At the r²SCAN+rVV10 level, Sn-doped monoclinic ZrO2 (P21/c) with 6.25% of cation sites substituted (polar-phase (001) in-plane lattice, ε∥ = 0%, this phase in its lowest-energy epitaxial orientation, single quasirandom Zr30Sn2O64 supercell) shows an effective coordination number of tin of 6.6, a mean bond length at Sn sites of 2.118 angstrom, an effective coordination number of zirconium of 6.7, a mean bond length at Zr sites of 2.142 angstrom, an effective coordination number of oxygen of 3.4 and a mean bond length at O sites of 2.140 angstrom.
According to r²SCAN+rVV10, Sn-substituted perovskite BaZrO3 (6 Sn on Zr sites per 8 formula units) (single quasirandom supercell with P4/mmm symmetry at zero stress) (remark: not checked against measurements) has a Sn effective coordination number of 6, a maximum deviation of tin from its ideal crystallographic position of 0.00 angstrom, an average distance from Zr to its bonded neighbors of 2.085 angstrom, a shortest Zr bond length of 2.076 angstrom, a Zr effective coordination number of 6 and a maximum deviation of zirconium from its ideal crystallographic position of 0.00 angstrom.